Q: What does DFT (r2SCAN) give for V_O + 2 H near the amorphous HfO2/amorphous SiO2 interface, model 2 (depth in a-HfO2 = 0.3 Å, relative to interface 1) (remark: one site in one model; a lower structure may be missing; the passivant doesn't stay bonded at the defect; includes a wider rearrangement of the stack; an unsure charge correction; not checked against measurements)?
A: The binding energy (positive if bound) relative to 2 separate atoms of interstitial H 3.9 Å into the amorphous SiO2 (Fermi level at the VBM of amorphous HfO2) is -0.16 eV.